Calculated properties

SrCdZnAs2 (space group P3m1) by r2SCAN+D4 (remark: without LO-TO splitting) => highest-frequency Γ mode without LO–TO splitting 192 1/cm